Simulation summary

At the r²SCAN+rVV10 level, a C atom (in C6H16N2Zr; bonded to 2 H, N and C; one of 2 alike) of the adsorbed product of the step O-H* + O-Zr(NEtMe)3* → (O)2Zr(NEtMe)2* + HNEtMe (earlier: Zr(NEtMe)4 binds at O-H and loses NEtMe as HNEtMe) on amorphous SiO2 with 4.1 OH per nm² (coverage 0.69 per nm²) (remark: one small patch, and a learned potential made the glass; the surface is metastable, as it has a lower form; the product may have lower forms) shows a carbon–hydrogen bond length of 1.10 angstrom, a carbon–nitrogen bond length of 1.46 angstrom, a C–C bond length of 1.52 angstrom and a height relative to the topmost heavy atom of the surface before adsorption of -0.3 angstrom. According to r²SCAN+rVV10, a C atom (bonded to H, 2 C and Zr; one of 5 alike) of intact adsorbed ZrCp(NMe2)3 on Si(100)-(2×1):F with F–Si–Si–F dimers (θ = 0.85 nm⁻²) (remark: at best metastable, as a reacted form is lower) has a carbon–hydrogen bond length of 1.08 angstrom, a lower end of the C–C bond-length range of 1.41 angstrom, a largest bond length d(C–C) of 1.42 angstrom, a carbon–zirconium bond length of 2.50 angstrom and a height relative to the topmost heavy atom of the surface before adsorption of 3.8 angstrom. At the r²SCAN+rVV10 level, a C atom (bonded to 3 H and C; C-C 1.53 Å) of intact adsorbed ZnEt2 on 0.25 ML O(hcp)/Ru(0001)-(2×2) (θ = 0.57 nm⁻²) (remark: at best metastable, as a reacted form is lower) shows a carbon–hydrogen bond length of 1.09 angstrom and a height relative to the topmost heavy atom of the surface before adsorption of 2.5 angstrom. At the r²SCAN+rVV10 level, a C atom (bonded to 3 H and C) of intact adsorbed EtSH on bare Ta(110) slab (θ = 0.81 nm⁻²) (remark: at best metastable, as a reacted form is lower) shows a carbon–hydrogen bond length of 1.09 angstrom, a C–C bond length of 1.51 angstrom and a height relative to the topmost heavy atom of the surface before adsorption of 4.1 angstrom. According to r²SCAN+rVV10, a C atom (bonded to H and 2 C, and to Ru of the surface; one of 2 alike) of intact adsorbed RuCp2 on bare (110) face of RuAl (θ = 1.00 nm⁻²) (remark: partly dissociated, with a bond stretched by over 18%; at best metastable, as a reacted form is lower) has a carbon–hydrogen bond length of 1.09 angstrom, a lower end of the C–C bond-length range of 1.45 angstrom, a largest bond length d(C–C) of 1.51 angstrom, a C(adsorbate)-Ru(surface) bond distance of 2.15 angstrom and a height relative to the topmost heavy atom of the surface before adsorption of 2.1 angstrom. At the r²SCAN+rVV10 level, a C atom (in C8H10O2Ru; bonded to 2 H, C and Ru; one of 2 alike) of the adsorbed product of the step Ru(dmbd)(CO)3 → Ru(dmbd)(CO)2* + CO (dmbd = 2,3-dimethylbutadiene) on hydroxylated m-HfO<sub>2</sub>(-111) slab with 2.3 singly coordinated and 2.3 bridge-bonded OH groups per nm² of surface (θ = 0.76 nm⁻²) (remark: the product may have lower forms) shows a carbon–hydrogen bond length of 1.09 angstrom, a C–C bond length of 1.44 angstrom, a carbon–ruthenium bond length of 2.22 angstrom and a height relative to the topmost heavy atom of the surface before adsorption of 1.5 angstrom. At the r²SCAN+rVV10 level, a C atom (bonded to 3 H and C; one of 2 alike) of intact adsorbed acetylacetone (enol) on bare Si0.5Ge0.5(100), with buckled dimers (p(2×2)) (coverage 0.82 per nm²) (remark: one random arrangement of the alloy) shows a carbon–hydrogen bond length of 1.09 angstrom, a C–C bond length of 1.51 angstrom and a height relative to the topmost heavy atom of the surface before adsorption of 2.0 angstrom. At the r²SCAN+rVV10 level, a C atom (bonded to 2 H and 2 C; one of 2 alike) of intact adsorbed butanal on surface-hydroxylated m-ZrO<sub>2</sub>(-111) (4.5 OH_br/nm²) (θ = 0.75 nm⁻²) (remark: a bond of the surface opens) shows a carbon–hydrogen bond length of 1.09 angstrom, a lower end of the C–C bond-length range of 1.52 angstrom, a largest bond length d(C–C) of 1.53 angstrom and a height relative to the topmost heavy atom of the surface before adsorption of 2.6 angstrom. According to r²SCAN+rVV10, a C atom (in C4H10AlO; bonded to H, O and 2 C) of the adsorbed product of the step O-H* + AlMe2(OiPr) → O-AlMe(OiPr)* + CH4 on amorphous Ta<sub>2</sub>O<sub>5</sub> with 4.7 OH groups/nm² (θ = 0.79 nm⁻²) (remark: one small patch, and a learned potential made the glass; the surface is metastable, as it has a lower form; the product may have lower forms) has a carbon–hydrogen bond length of 1.10 angstrom, a carbon–oxygen bond length of 1.43 angstrom, a C–C bond length of 1.52 angstrom and a height relative to the topmost heavy atom of the surface before adsorption of 1.5 angstrom. According to r²SCAN+rVV10, a C atom (in C6H16NSi; bonded to H, N and 2 C; one of 2 alike) of reacted SiH3(NiPr2) (split into C6H16NSi (on O) and H (on Zn)) on hydroxylated wurtzite ZnO(0001) (5.6 bridging OH/nm²) (θ = 0.92 nm⁻²) (remark: the slab has an unscreened polarization field; other products may be lower) has a carbon–hydrogen bond length of 1.10 angstrom, a carbon–nitrogen bond length of 1.48 angstrom, a C–C bond length of 1.53 angstrom and a height relative to the topmost heavy atom of the surface before adsorption of 3.0 angstrom. At the r²SCAN+rVV10 level, a C atom (bonded to 3 H and Al) of intact adsorbed AlMeCl2 on clean (010) face of orthorhombic NiSi (Pnma, shortest axis b) (θ = 0.89 nm⁻²) (remark: the thin slab distorts; the surface is metastable, as it has a lower form; at best metastable, as a reacted form is lower) shows a carbon–hydrogen bond length of 1.09 angstrom, a carbon–aluminum bond length of 1.94 angstrom and a height relative to the topmost heavy atom of the surface before adsorption of 4.1 angstrom. At the r²SCAN+rVV10 level, a C atom (bonded to 3 H and C) of intact adsorbed EtSH on In<sub>2</sub>O<sub>3</sub>(111) (bixbyite, clean surface) (θ = 0.56 nm⁻²) (remark: at best metastable, as a reacted form is lower) shows a carbon–hydrogen bond length of 1.09 angstrom, a C–C bond length of 1.52 angstrom and a height relative to the topmost heavy atom of the surface before adsorption of 2.7 angstrom.